Simulation summary

formula & space group & system & method & remark & result \\
\hline
silicon substituted for copper at the (112)[1$\bar{1}$0] symmetrical tilt grain boundary in theta-CuAl$_{2}$ & - & one solute atom per 0.83 nm² & DFT (r2SCAN) & not checked against measurements & segregation energy from a substitutional site in bulk CuAl2 (negative if bound) (most stable site) 0.20 eV \\
fcc Cu symmetric tilt Σ5 (210)/[001] GB with Co solute & - & substituting for Cu 1.1 Å from the boundary plane, one solute atom per 0.86 nm² & DFT (r2SCAN) & this method missed its lab check & segregation energy from a substitutional site in bulk Cu (negative if bound) 0.10 eV \\
the reaction Al(CH3CH(CH2)CH3)Cl* → AlCl* + CH3CH(CH2)CH3* on Al/Sc-terminated Al3Sc(111) & - & - & rev-vdW-DF2 & - & Al-C distance in the transition state (breaking bond) 2.62 Å; magnitude of the transition state's imaginary frequency (rigid slab) 91 cm-1; net Bader charge on the adsorbate in the transition state -1.01 e; zero-point correction to the forward barrier -0.03 eV \\
HfO$_{2}$ (polar orthorhombic, No. 29) doped with Y and Nb on 3.12% and 3.12% of the cation sites respectively & - & stress-free, one quasi-random Hf30YNbO64 cell, uniform polarization reversal through the tetragonal structure & r²SCAN+rVV10 & - & volume per cation site (at the transition state) 33.31 Å³; calculated band gap (at the transition state) 3.80 eV \\
the reaction CH3N(C)CH2* + O* → CH3N(C)CH* + OH* on Ru(0001) & - & - & r²SCAN+rVV10//rev-vdW-DF2 & the same calculation in rev-vdW-DF2 missed its lab check & activation barrier from the separately adsorbed reactants 1.73 eV \\
splitting of Al(CH$_{3}$)F$_{2}$* into co-products AlF$_{2}$* and CH$_{3}$* on the (321) face of molybdenum & - & - & rev-vdW-DF2 & this method missed its lab check & activation barrier from the adsorbed reactant 0.09 eV; energy of the transition state relative to the gas-phase reactant -2.31 eV \\
gas-phase dissociation Ti(vinyl)Cl3 → Ti(vinyl)Cl2 + Cl & - & - & CCSD(T)//ωB97X-D3(BJ) & not checked against measurements; some of this molecule's thresholds have a large triples correction & bond dissociation energy at 0 K 4.12 eV \\
IrAl & Pm$\bar{3}$m & Ti-for-Al substitution & r²SCAN + defect scattering theory & not checked against measurements; spin-orbit coupling would change it & residual resistivity in the dilute limit 12.6 μΩ cm per at.% \\
gas-phase dissociation GeMe2(OMe)2 → GeMe(OMe)2 + CH3 & - & - & B2GP-PLYP-D3(BJ)//ωB97X-D3(BJ) & not checked against measurements & bond dissociation energy at 0 K 3.41 eV \\
gaseous NbBr2⁻ & - & quintet, anion of: niobium dibromide & PBE0-D3(BJ)//ωB97X-D3(BJ) & a ground state's spin is unsure & electronic energy of the triplet relative to the quintet 0.51 eV \\
clean m-HfO$_{2}$($\bar{1}$11) & - & ligand transfer O* + Hacac → O-H* + acac*, which hands acac to a top Hf atom (originally bonded to 6 O), 1.31 nm² cell & RPBE//r²SCAN+rVV10 & not checked against measurements & adsorption energy before reaction (negative if bound) -0.01 eV; reaction energy (from the separated reactants to the product) -0.59 eV; reaction energy (from the separated reactants to the product, in the surface's lowest form found) -0.90 eV \\
amorphous Al2O3 with 7.2 OH per nm² & - & reaction O-H* + MoCp2H2 → O-MoH2(C5H5)* + CpH (MoCp2H2 = bis(cyclopentadienyl)dihydridomolybdenum), 1.11 nm² cell, gas at 10 Pa & transition-state theory on ωB97M-V//r²SCAN+rVV10 & r2SCAN+rVV10 missed its lab check on sticking probabilities; one patch of a glass that a learned potential made; the slab has a lower form & log10 of the net rate per site in s⁻¹, ignoring competing reactions (150 °C) -11.8; log10 of the net rate per site in s⁻¹, ignoring competing reactions (250 °C) -9.4; log10 of the net rate per site in s⁻¹, ignoring competing reactions (350 °C) -8.0; log10 of the net rate per site in s⁻¹, ignoring competing reactions (450 °C) -7.0 \\
slab model of the monoclinic ZrO$_{2}$ ($\bar{1}$01) surface (P21/c, free-standing, 8 cation layers) & - & in-plane lattice relaxed, with areas as cut, bare & r²SCAN on r²SCAN+rVV10 geometries & not checked against measurements & surface energy (mean of both faces) 1.42 J/m2; energy relative to the bulk monoclinic (P21/c) phase 391.1 meV per cation; magnitude of the difference between its faces' vacuum levels 0.01 eV \\
dissociation of CrO$_{2}$Br into CrOBr and O in the gas phase & - & - & r²SCAN-D4//ωB97X-D3(BJ) & not checked against measurements; the double hybrid and the other functionals disagree & bond dissociation energy at 0 K 5.13 eV \\
the reaction SiClI* → SiCl* + I* on Co/Si-terminated CoSi(100) & - & - & rev-vdW-DF2 & - & Si-I distance in the transition state (breaking bond) 3.41 Å; magnitude of the transition state's imaginary frequency (rigid slab) 30 cm-1; net Bader charge on the adsorbate in the transition state -0.30 e; zero-point correction to the forward barrier -0.01 eV \\
elementary step CH₂CNHC* + * → CH₂CNC* + H* on Rh(111) & - & - & rev-vdW-DF2 & - & N-H distance in the transition state (breaking bond) 1.47 Å; magnitude of the transition state's imaginary frequency (rigid slab) 1295 cm-1; net Bader charge on the adsorbate in the transition state -0.50 e; zero-point correction to the forward barrier -0.18 eV \\
atomic F adsorbed on bare AlN(10-10) & - & coverage 1.08 per nm² & r²SCAN+rVV10 & - & shortest bond from adsorbate F to surface Al 1.66 Å \\
homogeneous gas reaction in which Rh(CH$_{2}$CHCH$_{2}$)$_{3}$ and AlH(CH$_{3}$)$_{2}$ swap ligands to yield RhH(CH$_{2}$CHCH$_{2}$)$_{2}$ and Al(CH$_{2}$CHCH$_{2}$)(CH$_{3}$)$_{2}$ & - & - & ωB97M-V//ωB97X-D3(BJ) & not checked against measurements & transition-state enthalpy at 298 K (relative to the separated reactants, singlet path, step 2 of 2) -41.0 kJ/mol \\
α-quartz SiO$_{2}$(0001) surface with 9.7 geminal OH groups per nm² & - & etch step (*O)Si(OH)3 + HF(g) → *OH + SiF(OH)3(g) (HF breaking the last Si-O back bond; once the site has reacted with 1 H2O), 1.44 nm² cell & transition-state theory on r²SCAN+rVV10 & this method missed its lab check on barriers & log10 of the rate of crossing the barrier in s⁻¹ (from the gas at 1 Torr, per free site, 25 °C) -10.2; log10 of the rate of crossing the barrier in s⁻¹ (from the gas at 1 Torr, per free site, 250 °C) -4.9; log10 of the rate of crossing the barrier in s⁻¹ (from the gas at 1 Torr, per free site, 600 °C) -2.0; log10 of the rate constant of crossing the barrier in s⁻¹ (from the adsorbed state, 25 °C) -5.6; log10 of the rate constant of crossing the barrier in s⁻¹ (from the adsorbed state, 250 °C) 1.9; log10 of the rate constant of crossing the barrier in s⁻¹ (from the adsorbed state, 600 °C) 5.8 \\
a-GaZnO (Ga:Zn = 1:5) & - & Zn atom (bonded to 4 O at 1.97 to 2.00 Å), defect-free, quenched sample 1 & r²SCAN with semicore states & such values missed their lab check; a learned potential made the glass & quadrupole coupling C_Q of ⁶⁷Zn 11.6 MHz \\
splitting of CHCCHCHC* into co-products CCHCHC* and CH* on the (111) face of iridium & - & - & rev-vdW-DF2 & this method missed its lab check; no saddle, as the path falls straight to the products & energy of the proposed path's top above the adsorbed reactant 0.94 eV \\
an isolated pair of neutral Nb and In atoms & - & lowest electronic state found, relative to the separate atoms & scalar-relativistic MP2 & not checked against measurements & interaction energy (0.9 Å apart) 355.6 eV; interaction energy (1 Å apart) 225.7 eV; interaction energy (1.1 Å apart) 148.0 eV; interaction energy (1.2 Å apart) 98.95 eV; interaction energy (1.3 Å apart) 66.61 eV; interaction energy (1.4 Å apart) 44.89 eV \\
GaN(10$\bar{1}$0) fully covered with Ga-NH$_{2}$ and N-H groups (one NH$_{2}$ per top Ga, one H per top N) & - & - & r²SCAN ΔSCF on r²SCAN+rVV10 geometries & its lab check passed, but had no case like this; its calibration, in a metal, may not carry over & core-level Ga 2p3/2 binding energy (interior line, about 6 Å deep, from the vacuum level, calibrated to one measured line) 1121.02 eV \\
reactant complex of the gas-phase oxidative addition MoCp(CO)(NO) + CH3CH2I → Mo(C2H5)CpI(CO)(NO) & - & singlet & PW6B95-D3(BJ)//ωB97X-D3(BJ) (ωB97X-V for some structures) & not checked against measurements & enthalpy at 298 K relative to the separated reactants -121.9 kJ/mol \\